Calculated properties

PBEsol predicts that the (100) monoclinic titanium(II) oxide surface (5.3 Å thick film) has a surface energy per unit area of 2.5 J/m².
SCAN predicts that the (010) In<sub>3</sub>Al<sub>2</sub>P<sub>4</sub>Sb surface (Cm) (8.2 Å thick film) (remark: doubtful: it includes the strain energy of another functional's geometry) has a surface energy per unit area of 0.7 J/m².
r²SCAN gives the (010) surface of PtPdSe4 (P21/c) (11.8 Å film) (remark: doubtful: it includes the strain energy of another functional's geometry) a surface energy per unit area of 0.6 J/m².
r²SCAN predicts that the (11-20) Cd<sub>2</sub>HgS<sub>2</sub>Te surface (P3m1) (4.3 Å thick film) has a surface energy per unit area of 0.2 J/m².
MEAM (force field) predicts that the (110) surface of B2 PtAl (Pm-3m) (4.3 Å film) has a surface energy per unit area of 1.7 J/m².
PBE+D3(BJ) gives the (111) cubic dimagnesium stannide surface (7.8 Å thick film) (remark: doubtful: the cell isn't fully relaxed) a surface energy per unit area of 0.6 J/m².
PBE gives the (010) Sc<sub>4</sub>AlGaN<sub>6</sub> surface (C2/m) (13.8 Å thick film) (remark: doubtful: it includes the strain energy of another functional's geometry) a surface energy per unit area of 2.5 J/m².